DFT results

YIn3N4 (P2/m)
functional: r2SCAN
density ρ: 6.58 g/cm3
decomposition energy ΔEd (compound minus competing phases): 204 meV/atom
cohesive energy: 4.17 eV atom⁻¹
electronic density of states at the Fermi level N(EF): 0.01 per eV per atom

NaCuIn2Te4 (I-4, No. 82)
functional: r²SCAN+rVV10
density ρ: 5.14 g/cm3
decomposition energy ΔEd (compound minus competing phases): 49 meV/atom
cohesive energy: 3.05 eV atom⁻¹

MgGa2GeO6 (P-1, No. 2)
functional: r2SCAN
density ρ: 5.18 g/cm3
decomposition energy ΔEd (compound minus competing phases): 5 meV/atom
cohesive energy: 5.05 eV atom⁻¹

alpha-NaFeO2-type SrHfN2 (R-3m, No. 166)
functional: r2SCAN
density ρ: 8.56 g/cm3
cohesive energy: 6.03 eV atom⁻¹

Sc2SnO4 (Immm, No. 71)
functional: r²SCAN+rVV10
density ρ: 4.80 g/cm3
decomposition energy ΔEd (compound minus competing phases): 181 meV/atom
cohesive energy: 6.36 eV atom⁻¹

ScRhZnAl (F-43m, No. 216)
functional: r2SCAN
density ρ: 6.54 g/cm3
cohesive energy: 4.29 eV atom⁻¹
electronic density of states at the Fermi level N(EF): 0.336 per eV per atom

RbNaCoMnSe3 (C2, No. 5)
functional: r2SCAN
density ρ: 3.73 g/cm3
decomposition energy ΔEd (compound minus competing phases): 40 meV/atom
cohesive energy: 3.44 eV atom⁻¹

Ti2Au5As2 (Pmc21, No. 26)
functional: r²SCAN+rVV10
density ρ: 12.97 g/cm3
decomposition energy ΔEd (compound minus competing phases): 71 meV/atom
cohesive energy: 4.30 eV atom⁻¹
electronic density of states at the Fermi level N(EF): 0.51 per eV per atom

ScTa3 (P63/mmc)
functional: r2SCAN
density ρ: 12.40 g/cm3
decomposition energy ΔEd (compound minus competing phases): 288 meV/atom
cohesive energy: 6.69 eV atom⁻¹
electronic density of states at the Fermi level N(EF): 0.90 per eV per atom

Fe6Zn (C2/m, No. 12)
functional: r2SCAN
density ρ: 7.96 g/cm3
decomposition energy ΔEd (compound minus competing phases): 18 meV/atom
cohesive energy: 4.20 eV atom⁻¹
electronic density of states at the Fermi level N(EF): 0.54 per eV per atom

rucklidgeite (PbBi2Te4)
functional: r²SCAN+rVV10
density ρ: 7.78 g/cm3
cohesive energy: 2.94 eV atom⁻¹
observed: density = 7.93 g/cm³ (trigonal, X-ray density)

SrCuScF6 (P-31c, No. 163)
functional: r2SCAN
density ρ: 3.75 g/cm3
decomposition energy ΔEd (compound minus competing phases): 145 meV/atom
cohesive energy: 5.15 eV atom⁻¹

Na2AlO(BO3) (P21/c, No. 14)
functional: r2SCAN
density ρ: 2.46 g/cm3
cohesive energy: 5.52 eV atom⁻¹

Cs2ErInBr6 (P21/c, No. 14)
functional: r²SCAN+rVV10
density ρ: 4.42 g/cm3
decomposition energy ΔEd (compound minus competing phases): 25 meV/atom

Ag3RuCl6 (P21/c, No. 14)
functional: r²SCAN+rVV10
density ρ: 5.09 g/cm3
decomposition energy ΔEd (compound minus competing phases): 11 meV/atom
cohesive energy: 3.13 eV atom⁻¹

Ti2RhCu2Ge2Si2 (P4/nmm, No. 129)
functional: r2SCAN
density ρ: 6.72 g/cm3
decomposition energy ΔEd (compound minus competing phases): 62 meV/atom
cohesive energy: 4.89 eV atom⁻¹
electronic density of states at the Fermi level N(EF): 0.30 per eV per atom

GaSi3 (Pmna, No. 53)
functional: r2SCAN
density ρ: 3.17 g/cm3
decomposition energy ΔEd (compound minus competing phases): 31 meV/atom
cohesive energy: 4.18 eV atom⁻¹
electronic density of states at the Fermi level N(EF): 0.10 per eV per atom

NaTaWN4 (Pmn21)
functional: r2SCAN
density ρ: 7.20 g/cm3
decomposition energy ΔEd (compound minus competing phases): 45 meV/atom
cohesive energy: 5.96 eV atom⁻¹

Lu4FeSbO10 (Pm, No. 6)
functional: r²SCAN+U
density ρ: 8.60 g/cm3
decomposition energy ΔEd (compound minus competing phases): 38 meV/atom

Sr2SmMgN3 (C2/m)
functional: r2SCAN
density ρ: 4.75 g/cm3

PdGeO4 (I41md, No. 109)
functional: r2SCAN
density ρ: 6.74 g/cm3
decomposition energy ΔEd (compound minus competing phases): 9 meV/atom
cohesive energy: 4.32 eV atom⁻¹

ZrAs2O5 (P-1, No. 2)
functional: r²SCAN+rVV10
density ρ: 4.71 g/cm3
decomposition energy ΔEd (compound minus competing phases): 43 meV/atom
cohesive energy: 5.49 eV atom⁻¹

ZnHfN (P3m1, No. 156)
functional: r2SCAN
density ρ: 10.19 g/cm3
decomposition energy ΔEd (compound minus competing phases): 323 meV/atom
cohesive energy: 5.16 eV atom⁻¹
electronic density of states at the Fermi level N(EF): 0.19 per eV per atom

CrZnP2 (P63/mmc, No. 194)
functional: r2SCAN
density ρ: 4.94 g/cm3
cohesive energy: 3.12 eV atom⁻¹
electronic density of states at the Fermi level N(EF): 0.325 per eV per atom